PBEsol gives ScAgGa intermetallic (space group P-6m2) a cell volume per atom of 18 Å^3/atom.

PBEsol gives CrCo3 intermetallic (space group Pm-3m) a computed bandgap energy of 0.0 eV.

r2SCAN+rVV10 predicts that C34H20F4O2 (space group P-1) (at 6 GPa) (remark: doubtful) has an electron band mass of 1.95 mₑ.

optB88-vdW gives CSe2 (space group P42/mnm) (input structure in space group P42/mnm) a formation energy per atom of 0.7 eV per atom.

optB88-vdW predicts that BaBiF6 (space group R-3m) has a computed bandgap energy of 0.0 eV.

PET-OMAD-S (machine-learned potential) predicts that tungsten molybdenum oxide (W3MoO12) (space group I4mm) (under uniaxial strain of -1.2% in the [100] direction) has a cell volume per atom of 14 Å^3/atom.

r2SCAN predicts that Mg2Pb2P3As (space group C2) has a compression modulus of 52 GPa.

r2SCAN+rVV10 predicts that Hf3Ni4 intermetallic (space group I4/mmm) has a formation energy per atom of -0.3 eV per atom.

BLYP gives HfRuRhIn (space group P-43m) a computed bandgap energy of 0.0 eV.

MACE-MPA-0 (machine-learned potential) predicts that BiGeLaN2O2 (space group P3m1) (remark: without LO-TO splitting) has a highest optical phonon frequency at Γ of 894 cm-1.

r2SCAN gives manganese aluminum germanide (Mn6AlGe) (space group P-6m2) (remark: not the ground state) a vt (polycrystal) of 3.275 km s⁻¹ and a θD from the mean sound velocity of 439.6 K.

LDA gives Ta5W4Ru intermetallic (space group P4/mmm) a density of states within about 0.2 eV of the Fermi energy of 0.501 states/eV per atom.

r2SCAN predicts that V4Mo3Ru intermetallic (space group P4/mmm) has a reflectance (589 nm) of 61.98 %, an index of refraction at 589 nm of 3.773, an extinction coefficient at 589 nm of 4.113, an index of refraction at 193 nm of 0.812 and an extinction coefficient at 193 nm of 2.901.

HISS gives platinum lead germanide (Pt5PbGe) (space group P4/mmm) (remark: without LO-TO splitting) a highest optical phonon frequency at Γ of 256 cm-1.

PBEsol predicts that 3C-CSi (space group F-43m) (ε_biax = -1% in the (111) plane) has a hole effective mass mh* harmonically averaged over directions of 0.509 mₑ, an energy difference ΔE with respect to the unstrained lattice of 4.098 meV/atom and a ⟨σ∥⟩ (tension positive) of -6.186 GPa. When unstrained CSi (3C, F-43m) is measured, the hole mass is 0.45 m_e.

PBEsol gives Lu2SnO (space group P4/nmm) (on the lattice of La2SnO) a mean NN distance of 2.516 angstrom and an average distance from the Lu site to the atoms in its nearest-neighbour shell of 2.382 angstrom.